## (101) face of α-cristobalite (SiO2) bearing 4.9 single silanols (≡Si–OH) per square nanometre, reaction O-H* + SiMe2Cl2 → O-SiMe2Cl* + HCl (first ligand exchange), slab area 1.63 nm² per cell
HSE06-D3(BJ)//r²SCAN+rVV10 with a ωB97M-V cluster correction results
remark: not checked against measurements
energy change on reactant adsorption (adsorbed minus separated): -0.63 eV
overall reaction energy ΔE (isolated reactants → isolated products): -0.49 eV
reaction energy ΔE from non-interacting reactants to adsorbed products, desorption not included: -0.70 eV
energy change on desorption of the product molecule (adsorbed → gas): 0.21 eV